Simulation summary

[r2SCAN+rVV10//rev-vdW-DF2] surface reaction CH2C(O)CHC(CH)O* + O* ⟶ CH2C(O)CHC(C)O* + OH* on the Rh(100) slab (remark: not checked against measurements): ΔrE for separately adsorbed species = -0.01 eV
[rev-vdW-DF2//r2SCAN+rVV10] α-cristobalite SiO2(101) with 4.9 single silanols per nm², reaction O-GaMe2* + Me2NNH2 → O-GaMe(NHNMe2)* + CH4 (co-reactant's ligand exchange; following O-H* + GaMe3 → O-GaMe2* + CH4; the grafted Ga is bonded to one O and one OH of the surface), 1.63 nm² cell (remark: not checked against measurements): E(separated products) − E(separated reactants) = -0.65 eV, ΔE from infinitely separated reactants to infinitely separated products for the best of the sites tested = -0.92 eV, energy of the adsorbed products relative to the separated reactants, prior to desorption = -0.79 eV, desorption energy of the gas-phase product = 0.14 eV